Calculated properties

With r2SCAN meta-GGA, we obtain for AsTe [C2/m] an energy of formation of 0.03 eV per atom.
Calculations on zinc-blende InSb with QSGW with the vertex yield a band gap by QSGW with the vertex of 0.29 eV and a least direct gap by QSGW with the vertex of 0.29 eV. Measurements on it find a band gap of 0.18 eV (sphalerite, at Γ) and a band gap of 0.18 eV (zincblende, 298 K).
With GGA-PBEsol, we obtain for SrRh₂Si₂ [I4/mmm] a resistivity at 300 K of a square wire 8 nm wide of 24.4 μΩ cm.
Calculations on LiScS₂ [R3̄m] with r²SCAN+rVV10 yield a volume of 17.7 Å³ per atom.
With r²SCAN+rVV10, we obtain for Ca2ThSn2As4 [P-3m1] an energy of formation of -1.06 eV per atom.
With r2SCAN meta-GGA, we obtain for FrUTaO₆ [P2/c] a density of 7.73 g/cm³ and an energy above competing phases of -37 meV/atom.
With r2SCAN meta-GGA, we obtain for MgPd₂Sn [Fm3̄m] a width of the clear window above the lowest plasmon of 0.00 eV, a width of the hyperbolic range of photon energy of 0.00 eV, a chroma C* of 43, a lightness L* of 65, a redness a* of 43 and a yellowness b* of 5.
With r²SCAN+rVV10, we obtain for CsTaTe₃ [P6₃/mmc] a calculated band gap of 0.00 eV.
With HSE06 hybrid DFT, we obtain for CsInTe₂ [I4/mcm] a calculated least direct gap of 2.42 eV.
With GGA-PBEsol, we obtain for RbZr₃C₂O₂ [P3m1] (wavelength: 633, thickness: 10) a least plasma energy over polarisations of 0.13 eV, a width of the clear window above the lowest plasmon of 0.09 eV, a reflectance at 633 nm of 38 %, a plasmonic quality −ε1/ε2 at 633 nm of 0.00, a lightness L* of 56 and a redness a* of 16.
Calculations on K₂CuBAs₂ [C2/m] with r²SCAN+rVV10 yield a net moment of 0.00 μB per atom.
With r²SCAN+rVV10, we obtain for elpasolite K₂NaScF₆ a net moment of 0.00 μB per atom.
Calculations on TlInSe₂ [Fd3̄m] with derived from perturbation theory for the dielectric response (r²SCAN) yield a largest principal refractive index of 3.85 and a mean Born charge of In of 4.87 e.
With DFT-LDA, we obtain for HgTaS₂ [P6̄m2] a net moment of 0.00 μB per atom.
Calculations on GaRhO₃ [R3c] (start: r²SCAN) with G0W0 from r²SCAN yield a least direct gap by G0W0 from r2SCAN of 2.87 eV and an excess of the least direct gap over the band gap by G0W0 from r2SCAN of 0.07 eV.
With HSE06 hybrid DFT, we obtain for Ba₂Bi₄GeS₁₀ [P4₂/mbc] a calculated least direct gap of 2.14 eV.
Calculations on SrAu₂SiSe₄ [I222] with HSE06 hybrid DFT yield a calculated band gap of 1.34 eV.
Calculations on Y₄Pt₃Si [Pmc2₁] with r2SCAN meta-GGA yield a density of 9.03 g/cm³, an energy above competing phases of 29 meV/atom, a cohesive energy of 5.98 eV/atom and a states at Fermi level of 0.67 per eV per atom.
With anisotropic Eliashberg theory in PBEsol, we obtain for La₂Cu₂Cd [P4/mbm] a superconducting temperature by anisotropic Eliashberg theory of 2.3 K.
With r²SCAN+rVV10, from the Fermi surface, we obtain for YZn₁₂ [I4/mmm] a mean plasma frequency of 5.89 eV.
Calculations on Heusler Rh₂TiSn with r2SCAN meta-GGA yield an energy of formation of -0.70 eV per atom.
With r²SCAN+rVV10, we obtain for NaH₂F₂(BF₄) [C2] a net moment of 0.00 μB per atom.
Calculations on Li₂TiO₃ [Imm2] with G0W0 with the Bethe-Salpeter equation (from r²SCAN) yield an energy of the lowest direct exciton by G0W0 and the Bethe-Salpeter equation of 4.18 eV and a calculated binding energy of the exciton that the optical gap counts of 0.75 eV.
With r2SCAN meta-GGA, we obtain for CaMoO3 [Pnma] a ratio of the second-greatest to the greatest of the three principal plasma energies of 0.17, a mean ε2 of the transitions between bands from 800 to 2500 nm of 4.6, a mean absorption of a small sphere in water from 700 to 1350 nm of 15.3 μm² per μm³ and a mean absorption of a small sphere in water from 400 to 700 nm of 20.2 μm² per μm³.